Calculated properties

Compound; Space group; Functional; Result; measured
ScSe2; C2/m; AFQMC on cohesion (against r2SCAN); cohesive energy correction ΔE_coh from AFQMC -0.01 eV/atom; -
Sc3AlO; Pm-3m; r2SCAN; magnetization M 0.00 Bohr magnetons per atom; -
NiSc2Se5; P2_1/m; r2SCAN+rVV10; atomic volume 22.5 Å3/atom; -
Nb3MoO8; Cm; r2SCAN+U; magnetization M 0.00 Bohr magnetons per atom; -
BiCoMn2O6; C222_1; r2SCAN+U+rVV10; formation energy from the elements -1.64 eV/atom; -
LiMnSe2; Pbcn; r2SCAN; bulk modulus 59 GPa; -
Ca3HfAu4InBi3; P-43m; r2SCAN; magnetization M 0.00 Bohr magnetons per atom; -
Si2Bi2Se; R-3m; r2SCAN+rVV10; atomic volume 26.4 Å3/atom; -
γ-CuI; -; r2SCAN; formation energy from the elements -0.19 eV/atom; formation enthalpy -68.2 kJ/mol (298 K)
T-La2CuO4; I4/mmm; r2SCAN+U; bulk modulus 160 GPa; La2CuO4 (Cmce): bulk modulus 113 GPa (single crystal, 297 K, from measured elastic stiffnesses, parallelepiped resonance)
Tl2Si2O7; C2/m; r2SCAN; "calculated density 6.79 g/cc; decomposition energy ΔE_d (compound minus competing phases) 17 meV atom⁻¹; cohesive energy 4.99 eV/atom"; -
Ga2WN4; I-42d; PET-MAD, harmonic, on a structure that the potential relaxed and DFT didn't; "minimum optical mode frequency at Γ from a machine-learning force field (MLFF, imaginary modes negative) 118 1/cm; MLIP highest zone-center phonon frequency without the non-analytical correction 945 1/cm; MLIP-predicted frequency of the softest cell-doubling mode (negative for an unstable mode) 73 1/cm; MLIP minimum phonon frequency ω_min (negative if imaginary, otherwise 0) 0 1/cm; highest phonon wavenumber calculated with a machine-learning force field 945 1/cm; first moment of the normalised phonon DOS from a machine-learned potential 425 1/cm"; -